Computed values

With PBEsol+DMFT, we obtain for monoclinic Cl6 Hg1 Mn1 (C2/m) a largest long-lived d-shell local moment in the paramagnetic state of 3.234 μB and a max. instantaneous d moment of 3.445 μB.
With PBEsol+DMFT, we obtain for tetragonal Fe1 Ni1 Pt2 (P4/mmm) a largest long-lived d-shell local moment in the paramagnetic state of 2.508 μB and a max. instantaneous d moment of 2.773 μB.
Calculations on tetragonal Co1 Ir9 Ru2 (P4/mmm) (under biaxial strain of +2.4% in the (001) plane) with PBEsol+DMFT yield a largest long-lived d-shell local moment in the paramagnetic state of 0.480 μB, a max. instantaneous d moment of 1.575 μB and a ratio of the quasiparticle effective mass to the band mass of 1.167.
With PBEsol+DMFT, we obtain for VPt8 (I4/mmm) a largest long-lived d-shell local moment in the paramagnetic state of 0.318 μB, a max. instantaneous d moment of 1.875 μB and a ratio of the quasiparticle effective mass to the band mass of 1.051.
Calculations on tetragonal N3 Ti2 Y1 (I4/mmm) with PBEsol+DMFT yield a largest long-lived d-shell local moment in the paramagnetic state of 0.113 μB, a max. instantaneous d moment of 1.419 μB and a ratio of the quasiparticle effective mass to the band mass of 1.214.
With PBEsol+DMFT, we obtain for hexagonal Pt1 Ru9 (P-6m2) a largest long-lived d-shell local moment in the paramagnetic state of 0.112 μB, a max. instantaneous d moment of 1.591 μB and a ratio of the quasiparticle effective mass to the band mass of 1.162.
Calculations on monoclinic Au4 V1 (C2/m) (under biaxial strain of -1.6% in the (001) plane) with PBEsol+DMFT yield a largest long-lived d-shell local moment in the paramagnetic state of 2.565 μB and a max. instantaneous d moment of 2.960 μB.
With PBEsol+DMFT, we obtain for monoclinic Co1 Fe5 Ge1 Mn1 (P2/m) (under biaxial strain of +2% in the (100) plane) a largest long-lived d-shell local moment in the paramagnetic state of 3.101 μB and a max. instantaneous d moment of 3.374 μB.
With PBEsol+DMFT, we obtain for Fe5CoAl2 (Pbam) a largest long-lived d-shell local moment in the paramagnetic state of 2.239 μB and a max. instantaneous d moment of 2.555 μB.
With PBEsol+DMFT, we obtain for tetragonal Au1 Rh4 Sn3 (P4/mmm) a largest long-lived d-shell local moment in the paramagnetic state of 0.064 μB, a max. instantaneous d moment of 1.143 μB and a ratio of the quasiparticle effective mass to the band mass of 1.107.
With PBEsol+DMFT, we obtain for tetragonal Mn1 Pt7 (I4/mmm) a largest long-lived d-shell local moment in the paramagnetic state of 4.035 μB and a max. instantaneous d moment of 4.131 μB.
Calculations on inverse Heusler Fe2CoGe with PBEsol+DMFT yield a largest long-lived d-shell local moment in the paramagnetic state of 2.458 μB and a max. instantaneous d moment of 2.684 μB.
Calculations on V2GaC MAX phase (under biaxial strain of +1% in the (0001) plane) with PBEsol+DMFT yield a largest long-lived d-shell local moment in the paramagnetic state of 0.159 μB, a max. instantaneous d moment of 1.798 μB and a ratio of the quasiparticle effective mass to the band mass of 1.212.
Calculations on rhombohedral Ca1 Ir1 Rh3 Sr1 (R3m) (ε_biax = +3% in the (11-20) plane, all other strains zero) with PBEsol+DMFT yield a largest long-lived d-shell local moment in the paramagnetic state of 0.151 μB, a max. instantaneous d moment of 1.190 μB and a ratio of the quasiparticle effective mass to the band mass of 1.190.
Calculations on orthorhombic As2 Ni1 Pd1 Y2 (Pmc21) (uniaxial strain ε = +0.8% along [010]) with PBEsol+DMFT yield a largest long-lived d-shell local moment in the paramagnetic state of 0.032 μB, a max. instantaneous d moment of 0.963 μB and a ratio of the quasiparticle effective mass to the band mass of 1.055.
Calculations on rhombohedral Co1 Ru3 Sc2 (R-3m) with PBEsol+DMFT yield a largest long-lived d-shell local moment in the paramagnetic state of 0.361 μB, a max. instantaneous d moment of 1.525 μB and a ratio of the quasiparticle effective mass to the band mass of 1.340.
With PBEsol+DMFT, we obtain for tetragonal Ni1 Rh4 Sb3 Sr2 (P-4m2) a largest long-lived d-shell local moment in the paramagnetic state of 0.400 μB, a max. instantaneous d moment of 1.153 μB and a ratio of the quasiparticle effective mass to the band mass of 1.496.
Calculations on NbW2S2Se4 (P3m1) with PBEsol+DMFT yield a largest long-lived d-shell local moment in the paramagnetic state of 0.242 μB, a max. instantaneous d moment of 1.691 μB and a ratio of the quasiparticle effective mass to the band mass of 1.137.
With PBEsol+DMFT, we obtain for orthorhombic Fe4 Mn1 Pt3 (Pmmm) a largest long-lived d-shell local moment in the paramagnetic state of 3.297 μB and a max. instantaneous d moment of 3.532 μB.
Calculations on trigonal Ga2 Mn2 Se5 (P-3m1) with PBEsol+DMFT (remark: not the ground state) yield a largest long-lived d-shell local moment in the paramagnetic state of 4.488 μB and a max. instantaneous d moment of 4.531 μB.
Calculations on hexagonal Mn1 Ni7 (P-6m2) with PBEsol+DMFT yield a largest long-lived d-shell local moment in the paramagnetic state of 3.472 μB and a max. instantaneous d moment of 3.647 μB.
With PBEsol+DMFT, we obtain for tetragonal Mn1 Zn1 Zr2 (P4/mmm) (under 5 GPa pressure) a largest long-lived d-shell local moment in the paramagnetic state of 0.540 μB, a max. instantaneous d moment of 1.995 μB and a ratio of the quasiparticle effective mass to the band mass of 1.298.
With PBEsol+DMFT, we obtain for cubic Ag1 Co2 S4 (Fd-3m) a largest long-lived d-shell local moment in the paramagnetic state of 0.096 μB, a max. instantaneous d moment of 1.320 μB and a ratio of the quasiparticle effective mass to the band mass of 1.128.
With PBEsol+DMFT, we obtain for cubic Ni3 O4 Sr1 (Pm-3n) (lattice fixed to that of CaNi3O4) a largest long-lived d-shell local moment in the paramagnetic state of 1.799 μB and a max. instantaneous d moment of 1.860 μB.
Calculations on cubic Co2 Ta1 (Fd-3m) with PBEsol+DMFT yield a largest long-lived d-shell local moment in the paramagnetic state of 0.228 μB, a max. instantaneous d moment of 1.478 μB and a ratio of the quasiparticle effective mass to the band mass of 1.361.
Calculations on CrSn2 (P6222) (+1.5% biaxial strain in the (0001) plane, other dimensions held) with PBEsol+DMFT yield a largest long-lived d-shell local moment in the paramagnetic state of 3.557 μB and a max. instantaneous d moment of 3.794 μB.
Calculations on orthorhombic Cu2 Fe3 Ir3 (Cmmm) (ε_biax = -3.6% in the (001) plane, all other strains zero) with PBEsol+DMFT yield a largest long-lived d-shell local moment in the paramagnetic state of 2.115 μB and a max. instantaneous d moment of 2.476 μB.
Calculations on tetragonal Cu1 Mn1 Rb1 Te2 (I-4m2) (uniaxial strain ε = -1.2% along [001]) with PBEsol+DMFT yield a largest long-lived d-shell local moment in the paramagnetic state of 4.763 μB and a max. instantaneous d moment of 4.789 μB.
Calculations on monoclinic Al3 Co1 W4 (Cm) (lattice fixed to that of Ti4CoAl3) with PBEsol+DMFT yield a largest long-lived d-shell local moment in the paramagnetic state of 0.570 μB, a max. instantaneous d moment of 1.527 μB and a ratio of the quasiparticle effective mass to the band mass of 1.349.
With PBEsol+DMFT, we obtain for α-ruthenium triiodide (R-3) a largest long-lived d-shell local moment in the paramagnetic state of 0.571 μB, a max. instantaneous d moment of 1.468 μB and a ratio of the quasiparticle effective mass to the band mass of 1.585.
With PBEsol+DMFT, we obtain for NaLiMnS2 (Cm) a largest long-lived d-shell local moment in the paramagnetic state of 4.753 μB and a max. instantaneous d moment of 4.779 μB.
With PBEsol+DMFT, we obtain for rhombohedral Au3 Nb1 S3 Se1 (R3m) a largest long-lived d-shell local moment in the paramagnetic state of 0.000 μB and a max. instantaneous d moment of 1.680 μB.